DFT results

| Formula | Symmetry | System | Method | Result |
|---|---|---|---|---|
| Co2N | P-31m | (11-20) surface, 4.6 Å film | DFT (PBEsol) | work function 4.51 eV |
| double perovskite MgLa₂ZrO₆ | - | (010) surface plane, d_slab = 8.6 Å | HSE06 hybrid DFT | surface energy 1.17 J/m² |